First-principles data

tetragonal TaAsP in P4/nmm was studied in GGA-PBEsol (remark: without LO-TO splitting), where its highest optical phonon frequency at Γ equals 355 cm-1.
Within GGA-PBEsol, rhombohedral SrBi2TiO6 in R3 (external pressure of 4 GPa) (remark: without LO-TO splitting) is found to have a highest optical phonon frequency at Γ of 639 cm-1.
Within WC, IrAg3 in Pm-3m is found to have a volume per atom of 16.0 Å³/atom.
monoclinic Cd6S2Te3Se in Cm was studied in r²SCAN, where its volume per atom equals 30.7 Å³/atom.
Within GGA-PBEsol, wurtzite beryllium oxide (remark: without LO-TO splitting) is found to have a highest optical phonon frequency at Γ of 871 cm-1. In the lab, BeO (P63mc) shows a highest zone-centre phonon of 1097 cm⁻¹ (bromellite, Raman).
Within LDA (VWN), ZrNbW2Ge2 in P4mm is found to have a mean density of states in a window of roughly ±0.2 eV centred on EF of 0.654 states/eV per atom.
Within MACE-MPA-0+D3(BJ) (machine-learned potential), Cd3Mg2Se2Te3 in R3m (remark: without LO-TO splitting) is found to have a highest optical phonon frequency at Γ of 292 cm-1.
Within r²SCAN, cubic Cs2NaAlF6 in Fm-3m (-1% biaxial strain in the (001) plane) (remark: without LO-TO splitting) is found to have a highest optical phonon frequency at Γ of 533 cm-1.
trigonal InGa2As2Sb in P3m1 was studied in PBEsol0 (remark: doubtful), where its calculated Eg equals 0.23 eV.
Pt3S4O2 in R3 was studied in TASK, where its me* equals 0.59 mₑ.
monoclinic Ba6S5 in C2/m was studied in r²SCAN, where its softest optical mode frequency at q = 0 (negative if unstable) equals 64.35 cm-1.
SrNb2O6 in P-31m was studied in r²SCAN (remark: doubtful), where its me* equals 1.66 mₑ.
Within r²SCAN, orthorhombic La2CuOsSi6 in Amm2 is found to have a mean density of states in a window of roughly ±0.4 eV centred on EF of 0.311 states/eV per atom, a highest zone-center phonon frequency of the computed cell of 407.3 cm-1 and an energy relative to the composition-weighted average of LaCuSi3 and LaOsSi3 in their I4mm forms of -23.59 meV atom⁻¹.
tetragonal AgZn2AlTe4 in I-42m (external pressure of 1.5 GPa) was studied in LDA, where its calculated lowest direct bandgap equals 1.274 eV.
γ-tellurium dioxide (-1.2% [100] uniaxial strain) was studied in HSE, where its calculated Eg equals 4.24 eV. Measurements on unstrained TeO2 (α, P41212) find an optical gap of 3.75 eV.
Within WC, tetragonal TaMnIr2 in P4/mmm is found to have a magnetization M of 0.45 μ_B/atom.